* C on Si's site near the interface of SiO2 on the polar faces of 4H-SiC (model 3), 0.8 Å into the 4H-SiC from interface 1, the Si face, (0001), of 4H-SiC against SiO2, at a site bonded to 3 C + 1 O: HSE (remark: one site in one model; this method missed its lab check) C-13 Fermi-contact coupling constant of the atom with the highest spin density, charge state +1 89.7 MHz
* C on Ga's site with added H near the interface of Si3N4 on the polar faces of GaN, distance from interface 1 5.7 Å, within GaN, (0001) Ga-face in contact with Si3N4: HSE (remark: one site in one model; the passivant doesn't stay bonded at the defect; this method missed its lab check) C-13 Fermi-contact coupling constant of the atom with the highest spin density, charge state +1 171.8 MHz